DD-RSH-CAM gives the Ti_i defect in bixbyite Sc2O3 a minimum Ti–O interatomic distance in charge state +4 of 1.90 Å, a minimum Ti–O interatomic distance in charge state +3 of 1.99 Å, a minimum Ti–O interatomic distance in charge state +2 of 2.10 Å, a minimum Ti–O interatomic distance in charge state +1 of 2.16 Å, a minimum Ti–O interatomic distance in charge state 0 of 2.17 Å and a minimum Ti–O interatomic distance in charge state -1 of 2.19 Å. r²SCAN-D4/SMD//B3LYP-D4 with no outer waters and a literature proton hydration energy predicts that the reaction [Cr(C3H2O4)(H2O)4]⁺(aq) ⇌ [Cr(C3H2O4)(OH)(H2O)3](aq) + H⁺(aq) (ligand, in any protonation state: malonate) (remark: the same calculation in ωB97M-V/SMD missed its lab check; the method's mean absolute error on like measurements is 4.0 log units) has a pKa (25 °C) of 1.5. PBEsol gives the band of the Si-H stretch of SiH3 bonded to Ge (one mode per cell) at the reacting site after the step Si2H6(g) → SiH3* + SiH3* (at two bonded surface atoms (bare Si and bare Ge)) on Si(110) surface with all other sites capped by H (simulation cell of 1.3 nm²) (remark: not checked against measurements; the product may have lower forms; rough, from few k-points) an IR band intensity per simulation cell (sum over both field directions parallel to the surface) of 120 km/mol. PBE0-D3(BJ)/SMD//B3LYP-D4 with no outer waters predicts that the aqueous conversion of [Cu(NH3)2(H2O)4]³⁺ (octahedral, triplet) to [Cu(NH3)2(H2O)4]³⁺ (octahedral, singlet) (remark: not checked against measurements) has a change in standard Gibbs free energy at 25 °C of 15.2 kJ mol⁻¹. r²SCAN+rVV10 gives Mg_6 on the α-cristobalite SiO2(101) surface, surface F concentration 4.9 nm⁻² (adsorption only, no surface reaction) (remark: this method missed its lab check; the flat form isn't level) an energy of the heaped or upright form relative to the flat-lying form of -0.66 eV. r2SCAN gives Be substituting for Al at a mixed (a+c) threading dislocation in aluminum nitride AlN (#186) (Burgers vector b = 1/3⟨11-23⟩, ξ ∥ [0001], glide plane (1-100), most stable core structure found, defect spacing of 10.0 Å along the dislocation line) a nearest-neighbor distance of Be in bulk, q = -1 of 1.82 Å and a Löwdin charge of Be in the bulk, charge state -1 of 1.57 e. HSE06 + one-dimensional multiphonon theory predicts that N on O's site in anatase TiO2 (I41/amd) (net spin 0 μB at charge +7 and 1 μB at charge +6) (remark: it has rearranged away from the named sites; the same atoms are lower as another defect; one charge is never the lowest (negative U); an unsure charge correction; one vibration describes it poorly; from an extrapolated curve; other routes probably dominate; such values missed their lab check badly, and real capture can be far faster) has a σn (direct multiphonon, 300 K, q = +7) of 1.2e-14 cm², a σn (direct multiphonon, 150 K, q = +7) of 2.9e-14 cm², a σn (direct multiphonon, 450 K, q = +7) of 7.1e-15 cm², a direct multiphonon rate coefficient for electron capture at T = 300 K into the defect with initial charge q = +7 of 1.6e-07 cm³/s and an Ea of the electron capture cross section around 300 K, defect initially in charge state +7 of -0.03 eV. HSE06 on r²SCAN geometries gives an O atom (of a hydroxyl; neighbours In at 2.23 Å (which has 6 O), In at 2.27 Å (6 O), In at 2.27 Å (6 O); H at 0.972 Å; 0.97 Å from the defect) at interstitial H (charge -1; as a hydroxyl; nearest metals In at 2.6 Å, In at 2.6 Å, Ga at 2.7 Å, In at 2.7 Å and Ga at 3.0 Å) in amorphous In-Ga-Zn-O (In:Ga:Zn = 3:2:1) (remark: such values missed their lab check; a learned potential made the glass; it may ionize in a larger cell; metals trap two of the electrons, and in HSE06 such forms are almost never as stable as charge +1) a C_Q(¹⁷O) of -5.07 MHz and a η (EFG) of 0.30. rev-vdW-DF2 predicts that CH3OH on Al/Ru-terminated RuAl(110) (remark: this method missed its lab check on binding energies) has a harmonic Gibbs free energy of adsorption at 10 Pa and 200 °C of 0.49 eV, a harmonic Gibbs free energy of adsorption at 10 Pa and 300 °C of 0.72 eV and a harmonic Gibbs free energy of adsorption at 10 Pa and 400 °C of 0.95 eV. r²SCAN + transition-state theory with a kT/h prefactor predicts that a Si dangling bond (backed by two Si and one O) near the interface of HfSiO4 on Si(001) (0.6 Å into the Si from interface 2, the lower (001) face of Si against HfSiO4, total charge -1, reaction: Si-H + H in a bond of the channel → bare Si + H2) (remark: one path at one site in one model; the bonds that change differ from those named; the same calculation in HSE06 missed its lab check) has a decadic logarithm of the forward rate constant in 1/s, corrected for zero-point energy, at 125 °C of -1.1, a decadic logarithm of the forward rate constant in 1/s, corrected for zero-point energy, at 400 °C of 4.8, a log10 of the backward rate constant in s⁻¹, including ZPE correction, at 125 °C of 8.2 and a log10 of the backward rate constant in s⁻¹, including ZPE correction, at 400 °C of 10.3. DD-r²SCAN predicts that the Sb_Ge-P_Ge complex in alpha-Ge (net spin moment: 0 μB for charge +2, 1 μB for charge +1) (remark: one charge is never the lowest (negative U); the pair isn't bound at some charges; such values missed their lab check) has a vertical photoionization energy for electron emission from charge state +1 of 0.59 eV and a photon energy of vertical emission on hole capture at charge +1, if radiative of 0.12 eV. LDA on r²SCAN+rVV10 geometries predicts that an MFM capacitor at V = 0 (film: Pca21 ZrO2 (111), both electrodes: Re (0001)) (single-domain film of 6 cation planes, atomically sharp contacts to hcp rhenium strained to match it, polarization with respect to the cubic fluorite phase) (remark: the same calculation in HSE06 missed its lab check) has a Φn (P pointing away from the interface) of 1.12 eV, an electron barrier height for polarization directed toward the interface of 0.95 eV, a p-type SBH (polarization away from the interface) of 2.66 eV and a p-type SBH (polarization into the interface) of 2.83 eV. r²SCAN+rVV10 predicts that a short-circuited LaNiO3(001)/wurtzite GaN(0001)/LaNiO3(001) capacitor with LaO-terminated electrodes (8-cation-layer film, cubic perovskite LaNiO3 coherently strained to the film, monodomain) (remark: the same calculation in HSE06 missed its lab check; an electrode reconstructed; an interface reacted; in GaN, electron barriers came out too high and hole barriers too low) has a Φn (P pointing away from the interface) of 1.51 eV, an electron barrier height for polarization directed toward the interface of 0.60 eV, a p-type SBH (polarization away from the interface) of 0.82 eV and a p-type SBH (polarization into the interface) of 1.74 eV. HSE06 gives hydrogen interstitial close to the amorphous Y2O3/amorphous SiO2 interface (1.3 Å from interface 1 in a-SiO2, bonded to 1 O for q = +1 and to 1 Si for q = -1, EF at the VBM of a-Y2O3, relative to H2 molecules) (remark: one site in one model; not checked against measurements) a defect formation energy E_f for q = +1 of -3.06 eV and a defect formation energy E_f for q = 0 of 2.51 eV. ωB97M-V//ωB97X-D3(BJ) gives the gas-phase reaction of Nb(N(CH3)2)5 with Si2H6 to form Nb(N(CH3)2)4(SiH3) and SiH3N(CH3)2 (remark: not checked against measurements) an enthalpy change from reactants to products at 298 K of -1.3 kJ mol⁻¹, a Gibbs free energy of reaction at 100 °C and 1 bar of -15.0 kJ mol⁻¹, a Gibbs free energy of reaction at 200 °C and 1 bar of -18.1 kJ mol⁻¹, a Gibbs free energy of reaction at 300 °C and 1 bar of -21.0 kJ mol⁻¹ and a Gibbs free energy of reaction at 400 °C and 1 bar of -23.8 kJ mol⁻¹. optB86b-vdW on r²SCAN geometries predicts that the Cd_W defect in tungsten carbide WC (#187) (remark: not checked against measurements) has a Cd impurity formation energy, referenced to bulk Cd and bulk W of 6.06 eV.